scalar-relativistic MP2 run on isolated neutral Zn–W diatomic system, lowest-lying state found, central collision (b = 0), energy in the centre-of-mass frame (remark: not checked against measurements; lacks spin-orbit coupling, which matters here) finished: apsis of the collision at 1 eV = 2.056 Å, apsis of the collision at 3 eV = 1.896 Å, apsis of the collision at 30 eV = 1.376 Å, apsis of the collision at 100 eV = 1.100 Å
scalar-relativistic MP2 run on an isolated pair of neutral Se and Lu atoms, lowest electronic state found, head-on collision, by centre-of-mass energy (remark: not checked against measurements) finished: apsis of the collision at 1000 eV = 0.669 Å
scalar-relativistic MP2 run on isolated neutral Cs–Re diatomic system, lowest-lying state found, central collision (b = 0), energy in the centre-of-mass frame (remark: not checked against measurements; lacks spin-orbit coupling, which matters here) finished: apsis of the collision at 30 eV = 1.577 Å, apsis of the collision at 100 eV = 1.284 Å
scalar-relativistic Hartree-Fock run on an isolated pair of neutral F and Te atoms, lowest electronic state found, head-on collision, by centre-of-mass energy (remark: not checked against measurements) finished: apsis of the collision at 1 eV = 1.558 Å, apsis of the collision at 3 eV = 1.486 Å, apsis of the collision at 10 eV = 1.347 Å, apsis of the collision at 30 eV = 1.174 Å, apsis of the collision at 100 eV = 0.951 Å, apsis of the collision at 300 eV = 0.713 Å